First-principles data

Within HSE06 on r²SCAN geometries, a Zn atom (bonded to 5 O; 2.76 Å from the defect) at interstitial H (charge -1; as a hydroxyl; nearest metals In at 2.5 Å, Zn at 2.6 Å, In at 2.7 Å, In at 2.7 Å and Zn at 2.8 Å) in amorphous In-Ga-Zn-O (In:Ga:Zn = 1:2:1) (remark: such values missed their lab check; a learned potential made the glass; it may ionize in a larger cell; metals trap two of the electrons, and in HSE06 such forms are almost never as stable as charge +1; includes a lasting rearrangement of the glass) is found to have a zinc-67 quadrupolar coupling C_Q of 27.7 MHz.

dissociation of adsorbed Zr(C2H5)I3 into Zr(C2H4)I3* and H* on Al-terminated ZrAl3(110) (D0₂₃ structure) was studied in rev-vdW-DF2 (remark: this method puts whole depositions too far uphill), where its reaction energy at infinite separation of the adsorbed species equals -0.01 eV.

Within RPBE//rev-vdW-DF2, I-precovered (5.9 atoms/nm²), Si-terminated C54-TiSi2(111) with adsorbed TiCl4 (1.36 nm² cell) (remark: the same calculation in rev-vdW-DF2 missed its lab check on clean surfaces; the layer has a lower arrangement that the search missed) is found to have an adsorbate binding energy (negative = attractive) of 0.47 eV.

a coherent, periodic (001) multilayer of perovskite-phase CaTiO3 and CaZrO3 (1 and 1 cation planes in turn, stress-free, space group P21, pseudocubic axes a ≤ b, single domain at 0 K and fixed strain) was studied in r²SCAN+rVV10 with PBEsol's Born charges and ε∞ (remark: this method missed its lab check; the cell is polar, so this may be a frozen ferroelectric's response; r2SCAN+rVV10 overestimates undoped CaTiO3's permittivity), where its relative permittivity perpendicular to the layers, evaluated between ±1 MV/cm equals 46.5, its out-of-plane ΔP at E = 1 MV/cm equals 4.03 μC/cm² and its out-of-plane ESD at 1 MV/cm equals 2.00 J/cm³.

Within r²SCAN + one-dimensional multiphonon theory with HSE06 coupling, Sn on Ga's site next to a vacancy of O in β-Ga2O3 [C2/m] (on the Ga site with 4 O neighbours at a mean 1.84 Å and the O site with 3 Ga neighbours at a mean 1.91 Å, net spin 1 μB at charge +2 and 0 μB at charge +1, in a metastable form at charge +2) (remark: one charge is never the lowest (negative U); the pair isn't bound at some charges; the host also self-traps holes; the repulsion is overstated; such values missed their lab check badly, and real capture can be far faster) is found to have a direct non-radiative multiphonon capture cross-section for holes at 300 K, defect initially in charge state +1 of 1.8e-21 cm².

The Sb recoil in aluminum antimonide (AlSb) [F-43m] (bonded to 4 Al, 144-atom cell at 0 K, kicked about 3° off [-1-1-1], 3° from pointing at a bonded neighbour, on a line that passes 0.1 Å from the Al atom 2.7 Å ahead) was studied in r²SCAN molecular dynamics, where its maximum PKA displacement at a recoil energy of 14.3 eV equals 2.67 Å, its maximum PKA displacement at a recoil energy of 17.2 eV equals 3.33 Å, its maximum PKA displacement at a recoil energy of 20.6 eV equals 3.80 Å, its maximum PKA displacement at a recoil energy of 22.6 eV equals 4.00 Å and its maximum PKA displacement at a recoil energy of 24.8 eV equals 4.18 Å.

nitrogen substituting for oxygen at the 180-degree domain wall on (21-30) in wurtzite ZnO (an IDB* with a kink every 2½ cells, whose step moves those kinks, charge -1, one defect per 89 Å² of wall) was studied in PBEsol on r²SCAN+rVV10 geometries (remark: not checked against measurements), where its domain-wall motion barrier without the defect, for the same wall area equals 0.482 eV.

Zn-site Al complexed with a missing Zn atom (Al_Zn–v_Zn) in sphalerite zinc telluride (charge -1, Cs symmetry, local vibrational mode: the 3rd highest of 3) was studied in DFT (r2SCAN), where its ν_harm equals 289 cm^-1 and its harmonic wavenumber for a supercell of 64 lattice sites with single-k-point sampling equals 289 cm^-1.

Within B2GP-PLYP-D3(BJ)//ωB97X-D3(BJ), the gas-phase dissociative electron attachment e⁻ + Nb(O)HEt2 → Nb(O)HEt⁻ (rearranged) + C2H5 (remark: not checked against measurements) is found to have a minimum energy thermochemically required for the reaction at 0 K of 1.95 eV.

the reaction SiH3CH3* → SiH2CH3* + H* on Si-terminated IrSi(011) (axes b < a < c) precovered with 4.4 PF3 per nm² (1.57 nm² cell) was studied in RPBE//rev-vdW-DF2 (remark: any barrier to entering the layer is left out), where its transition-state energy referenced to the vapour-phase reactant equals 0.99 eV.

Within r²SCAN+rVV10, the reaction O-AlBr2* + H2O → O-AlBr(OH)* + HBr (co-reactant's ligand exchange; following O-H* + AlBr3 → O-AlBr2* + HBr; the grafted Al is bonded to one O and two OH of the surface) on OH-terminated α-Al2O3(0001) with a bridging-OH coverage of 15.3 per nm² (1.37 nm² cell) (remark: this method missed its lab check on barriers; a lower path may exist; the saddle may be that of another motion) is found to have an activation energy with respect to the adsorbed reactant of 0.61 eV, a transition state energy with respect to the isolated reactants of -0.22 eV and a reverse barrier (from the adsorbed state) of 0.32 eV.

Within transition-state theory on RPBE with r²SCAN+rVV10's prefactor, a single Co adatom on a 1-ML pseudomorphic Zn overlayer on Cu(100) (remark: not checked against measurements; a lower site may have been missed; the adatom is metastable, as it's lower once it enters or rearranges the surface; the adatom is partly embedded, or the surface buckles under it; the added element's arrangement is assumed) is found to have a rate constant k_hop(25 °C) per path, easiest direction of 150000 s⁻¹, a rate constant k_hop(100 °C) per path, easiest direction of 4.5e+06 s⁻¹, a rate constant k_hop(250 °C) per path, easiest direction of 2.2e+08 s⁻¹ and a rate constant k_hop(400 °C) per path, easiest direction of 1.9e+09 s⁻¹.

Within transition-state theory on rev-vdW-DF2//r²SCAN+rVV10, the reaction GeH2C4H9* → GeH3* + CH2C(CH3)2(g) (β-hydride elimination; the group's β H atom goes to the Ge atom that bore the alkyl) at the two atoms of one dimer (Ge-GeH2C4H9 and Ge-H) on otherwise H-covered Si(001)-2×1, with its top layer of Ge (2.36 nm² cell) (remark: not checked against measurements) is found to have a lg(k/s⁻¹) for passage through the transition state at 400 °C of -9.0, a lg(k/s⁻¹) for passage through the transition state at 600 °C of -3.8, a lg(k/s⁻¹) for passage through the transition state at 800 °C of -0.5 and a lg(k/s⁻¹) for passage through the transition state at 1000 °C of 1.7.

Within HSE06-D3(BJ)//r²SCAN+rVV10, the etch reaction FeF3(s) + 3 Hhfac(g) → Fe(hfac)3(g) + 3 HF(g) of bulk solid FeF3 [R-3c] (remark: only r2SCAN+rVV10 has a lab check's verdict; another spin state is close in energy) is found to have a ΔE_rxn per atom removed (overall reaction) of 1.14 eV.

Within HSE06 on r²SCAN geometries, a Ga atom (bonded to 4 O; 2.63 Å from the defect) at an O vacancy holding two H (charge +2; as one H on metal and a hydroxyl; the missing O was bonded to 1 Ga and 3 Zn; nearest metals Ga at 1.7 Å, Zn at 2.1 Å, Zn at 2.3 Å, Zn at 2.9 Å and Ga at 3.4 Å) in amorphous oxide of Ga and Zn in the atomic ratio 1:2 (remark: such values missed their lab check; a learned potential made the glass) is found to have a gallium-71 quadrupolar coupling C_Q of 9.5 MHz.

Ga-site Pd (Pd_Ga) in CuAu-ordered Ga0.5Al0.5As (an ordered alloy) was studied in hybrid DFT (HSE06), where its free-to-bound emission linewidth at 300 K (electron capture in charge state 0) equals 0.20 eV.

The reaction O-Ni(iPr-amd)* + H2O + H2O → O-Ni(OH)* + HiPr-amd + H2O (co-reactant's ligand exchange; following O-H* + Ni(iPr-amd)2 → O-Ni(iPr-amd)* + HiPr-amd; the grafted Ni is bonded to one O and one OH of the surface; iPr-amd = N,N'-diisopropylacetamidinato) on low-cristobalite SiO2(101) with 4.9 single silanol groups per square nanometre (1.63 nm² cell) was studied in r²SCAN+rVV10 (remark: the reference surface isn't in its lowest form; the reference surface relaxed to a lower form), where its R(H-O) in the transition-state geometry, new bond equals 1.26 Å, its R(H-N) in the transition-state geometry, new bond equals 1.29 Å, its R(Ni-O) in the transition-state geometry, new bond equals 2.01 Å, its TS bond length of the shorter of the two O–H bonds that are cleaved equals 1.16 Å, its TS bond length of the longer of the two O–H bonds that are cleaved equals 1.21 Å and its TS bond length of the shorter of the two Ni–N bonds that are cleaved equals 2.03 Å.

a freestanding (110)-oriented rutile SnO2 (P42/mnm) film 4 cation layers thick (2×1 cell, with 4 HF taken up on each face per 43 Å² cell) was studied in r²SCAN+rVV10 (remark: the same calculation in HSE06 missed its lab check; some molecules are loosely bound and turn easily; sensitive to the arrangement of H; the k-mesh can miss a band edge), where its depth of the bulk valence band maximum below the average of the two surface vacuum levels equals 8.89 eV.

Within G0W0 from r²SCAN + r²SCAN+rVV10 relaxation energies, Cd-site Ru (Ru_Cd) in ordered Mg0.75Cd0.25Te [P-43m] (an ordered alloy) (remark: spin-orbit coupling matters here, and is left out; less sure for a partly filled d or f shell; the host's gap may be too narrow; not converged with the cell's size; not checked against measurements) is found to have an E(2+/+) - E_VBM of 0.70 eV.

(2,4-dimethylpentadienyl)(ethylcyclopentadienyl)ruthenium adsorbed on bare RuO2(110) (coverage 0.85 per nm², intact) was studied in rev-vdW-DF2 (remark: the same calculation in r2SCAN+rVV10 missed its lab check; partly dissociated, with a bond stretched by over 18%), where its electronic adsorption energy ΔE_ads, exothermic negative equals -2.06 eV.

An O interstitial defect (O_i) in ordered In0.25Al0.75As [P-43m] (an ordered alloy) was studied in DFT (r2SCAN), where its shortest O–Al bond length, q = 0 equals 1.70 Å and its shortest O–Al bond length, q = -2 equals 1.86 Å.

the reaction AlH(CH3)2* → AlH(CH3)* + CH3* on the Al/Sc termination of Al3Sc(111) precovered by Cp at 3.0 per nm² (2.03 nm² cell) was studied in RPBE//rev-vdW-DF2 (remark: the surface itself rearranges; may include a further rebuilding of the surface), where its barrier height from the adsorbed reactant to the transition state equals 0.98 eV, its transition-state energy relative to the separately adsorbed products equals 1.04 eV and its transition-state energy referenced to the vapour-phase reactant equals 0.68 eV.

Within r²SCAN+rVV10, the band of the antisymmetric N-C stretch of CH3 bonded to N (one mode per cell) at the reacting site after the step O-H* + SiMe2(NMe2)2 → O-SiMe2(NMe2)* + HNMe2 on hydroxylated m-HfO2(-111) surface (OH coverage: 2.3 nm⁻² terminal, 2.3 nm⁻² bridging) (1.3 nm² cell) (remark: such values missed their lab check in r2SCAN+rVV10; the product may have lower forms) is found to have a ν̃_harm of 1034 cm^-1.

An In atom (bonded to 5 O; to 6 O without the defect; 3.92 Å from the defect) at interstitial H (charge -1; as a hydroxyl; nearest metals In at 2.4 Å, In at 2.6 Å, In at 2.8 Å, In at 2.8 Å and In at 3.5 Å) in amorphous In-Ga oxide (In:Ga = 3:1) was studied in HSE06 on r²SCAN geometries (remark: such values missed their lab check, which had only other elements; a learned potential made the glass; it may ionize in a larger cell; metals trap two of the electrons, and in HSE06 such forms are almost never as stable as charge +1; includes a lasting rearrangement of the glass), where its nuclear quadrupole interaction constant C_Q(¹¹⁵In) equals -281 MHz.

the reaction MoOCl3* + B* → MoOCl2* + BCl* on Mo(110) precovered with 23.2 B per nm² (1.12 nm² cell) was studied in harmonic transition-state theory on optB88-vdW//rev-vdW-DF2 (remark: the same calculation in rev-vdW-DF2 missed its lab check on clean surfaces' barriers; may be too fast, as any rise to the separated fragments isn't counted), where its log10 of the forward rate constant in site⁻¹ s⁻¹ at 200 °C and unit coverages equals 5.0, its log10 of the forward rate constant in site⁻¹ s⁻¹ at 300 °C and unit coverages equals 6.4 and its log10 of the forward rate constant in site⁻¹ s⁻¹ at 400 °C and unit coverages equals 7.5.

Within PW6B95-D3(BJ)//ωB97X-D3(BJ), the gas-phase ligand exchange Rh(C2H4)2(acac) + AlCl3 → Rh(C2H4)2Cl + Al(acac)Cl2 (acac: acetylacetonate) (remark: not checked against measurements) is found to have a singlet TS enthalpy at 298 K with respect to the isolated reactants (step 2 of 2) of -142.5 kJ/mol.

C-site O complexed with Si-site P (O_C–P_Si) in 4H-silicon carbide (4H polytype, charge +2, Cs symmetry, atom: the defect's O, with 3 Si as neighbours) was studied in DFT (r2SCAN), where its largest eigenvalue of the on-site force-constant matrix (all other atoms held fixed) equals 14.9 eV/Å², its on-site force constant along the intermediate principal axis (all other atoms fixed) equals 14.2 eV/Å² and its self-force constant along the softest principal axis with the rest of the lattice frozen equals 9.46 eV/Å².

the reaction Al(iPr-amd)(CH3)* → Al(iPr-amd)* + CH3* on Al-terminated Ni2Al3(10-11) (iPr-amd: N,N'-diisopropylacetamidinate) was studied in rev-vdW-DF2 (remark: this method puts whole depositions too far uphill), where its reaction energy at infinite separation of the adsorbed species equals 0.35 eV.

Within HSE06 on r²SCAN geometries, an In atom (bonded to 5 O at 2.08 to 2.13 Å) in amorphous oxide of In and Ga in the atomic ratio 1:5 (defect-free, quenched sample 7) (remark: such values missed their lab check, which had only other elements; a learned potential made the glass) is found to have a nuclear quadrupole interaction constant C_Q(¹¹⁵In) of 169 MHz.

Within DFT (r2SCAN), Zr-site Si complexed with Zr-site Ti (Si_Zr–Ti_Zr) in monoclinic zirconia (in its lowest form at each charge) (remark: not checked against measurements) is found to have a relaxation volume in charge state -1 with the Fermi level at the valence band maximum of 1.2 Å^3 and a V_rel (q = -1, EF = CBM) of 1.1 Å^3.

Interstitial Mn in HfZrO4 [P-1] (an ordered alloy) was studied in r²SCAN with HSE06 band edges (remark: a lower state may be missing), where its zero-phonon line energy E_ZPL for capture of an electron by the defect with charge +3 equals 3.16 eV, its reorganization energy for electron capture by the q = +3 defect equals 1.10 eV and its free-to-bound emission linewidth at 300 K (electron capture in charge state +3) equals 0.66 eV.

the reaction Ru(Me-amd)2(CO)2* → Ru(Me-amd)2(CO)* + CO* on Al-terminated RuAl(100) precovered with 1.9 Me-amd per nm² (1.61 nm² cell, Me-amd: N,N'-dimethylacetamidinate) was studied in harmonic transition-state theory on rev-vdW-DF2 (remark: this method missed its lab check on clean surfaces' barriers; any barrier to entering the layer is left out; DFT didn't follow the whole path; may be too fast, as any rise to the separated fragments isn't counted), where its log10 of the reactive sticking probability at 300 °C, assuming no blocking by the layer equals -0.1.